optB88-vdW predicts that rock-salt HfC (Fm-3m) has a density of states within about 0.2 eV of the Fermi level of 0.140 states/eV per atom. DFT-LDA gives trigonal Pb2GeSn (#156) a density of states within about 0.2 eV of the Fermi level of 0.581 states/eV per atom. SCAN gives monoclinic TiSnS2Se2 (#6) a density of states within about 0.2 eV of the Fermi level of 0.193 states/eV per atom. AM05 predicts that tetragonal TiWRu2 (#123) (constrained to the TiNbRu2 lattice) has a density of states within about 0.2 eV of the Fermi level of 0.915 states/eV per atom and a mean Fermi velocity of 3.263 10⁵ m/s. r2SCAN meta-GGA gives orthorhombic Rb2OsCl3Br3 (#42) a density of states within about 0.2 eV of the Fermi level of 0.348 states/eV per atom, a spin polarisation near the Fermi level of -99.93 % and a largest spin moment on one atom of 1.541 μB. DFT-LDA predicts that WN (P63/mmc) (+3% biaxial strain in the (0001) plane, other dimensions held) has a density of states within about 0.2 eV of the Fermi level of 0.343 states/eV per atom. PBEsol+D3(BJ) gives rhombohedral antimony (#166) (biaxially strained by +2% in the (0001) plane, cell otherwise fixed) (remark: doubtful) a density of states within about 0.2 eV of the Fermi level of 0.069 states/eV per atom. DFT (PBE) predicts that hexagonal LaGa2 (#191) (remark: doubtful) has a density of states within about 0.2 eV of the Fermi level of 0.552 states/eV per atom and a mean Fermi velocity of 4.583 10⁵ m/s. DFT-LDA gives ZrSi2 (Fm-3m) a density of states within about 0.2 eV of the Fermi level of 0.947 states/eV per atom and a mean Fermi velocity of 4.612 10⁵ m/s. PW91 gives a 2D sheet of hafnium ditelluride a density of states within about 0.2 eV of the Fermi level of 0.236 states/eV per atom. DFT (PBEsol) gives cubic BaTaO3 (#221) (+1.5% biaxial strain parallel to (111)) a density of states within about 0.2 eV of the Fermi level of 0.246 states/eV per atom. DFT (PBE) predicts that Fe2Co4PbSi (R-3m) (+1% biaxial strain in the (0001) plane, other dimensions held) has a density of states within about 0.2 eV of the Fermi level of 0.662 states/eV per atom, a spin polarisation near the Fermi level of -28.71 %, a largest spin moment on one atom of 2.766 μB, an energy relative to the unstrained cell of 2.899 meV/atom and a mean in-plane stress, positive in tension of 3.632 GPa. AM05 gives MoSnN2 (R-3m) (at 7.5 GPa) a density of states within about 0.2 eV of the Fermi level of 0.576 states/eV per atom and a mean Fermi velocity of 4.112 10⁵ m/s. DFT (PBEsol) gives tetragonal CoNiSi4 (#123) (-1.5% biaxial strain parallel to (001)) a density of states within about 0.2 eV of the Fermi level of 0.186 states/eV per atom, an energy relative to the unstrained cell of 3.988 meV/atom and a mean in-plane stress, positive in tension of -3.416 GPa. DFT (PBE) gives a sheet of Mo3ReS8 a density of states within about 0.2 eV of the Fermi level of 0.412 states/eV per atom. DFT (PBE) predicts that tetragonal Ta2SiN (#123) has a density of states within about 0.2 eV of the Fermi level of 0.528 states/eV per atom and a mean Fermi velocity of 6.316 10⁵ m/s.